First-principles data

WMo3Se2Te6 in Imm2
functional: r²SCAN+rVV10
calculated lowest direct bandgap: 0.762 eV

SnPtS4 in P2/m, monoclinic, -1% biaxial strain in the (100) plane
functional: DFT (LDA)
calculated lowest direct bandgap: 1.104 eV